Simulation summary

According to r2SCAN+rVV10, KLiBiCl5 (space group C2/c) has a ΔE_f of -1.72 eV per atom.
According to r²SCAN, Ba2Pd3AuIn4 (space group P-4m2) has a ΔE_f of -0.67 eV per atom.